Computed values

crystal & system & method & remark & log10 of the net rate per site in s⁻¹, ignoring competing reactions (150 °C) & log10 of the net rate per site in s⁻¹, ignoring competing reactions (250 °C) & log10 of the net rate per site in s⁻¹, ignoring competing reactions (350 °C) \\
\hline
amorphous SiO$_2$ film surface with an areal OH density of 4.1/nm² & reaction O-H* + Ru(EtCp)2 → O-Ru(EtCp)* + EtCpH (Ru(EtCp)2 = bis(ethylcyclopentadienyl)ruthenium) at a full inhibitor layer of pivalic acid (bound by tBuCOOH + OH* → C5H9O2* + H2O; 2.8 per nm²), less one molecule per cell,, 1.45 nm² supercell, gas pressure 10 Pa & transition-state theory on r2SCAN+rVV10 & not checked against measurements; an unconfirmed saddle; one patch of a glass that a learned potential made; the separated products may be too high; the slab has a lower form; with estimated vibrations & -20.2 & -16.1 & -13.4 \\